Fe3NiB2 (Fmm2) by PBEsol -> total magnetic moment per atom 0.99 μ_B/atom
FePtGe2 (P21), -1.2% biaxial strain in the (001) plane by WC -> total magnetic moment per atom 0.00 μ_B/atom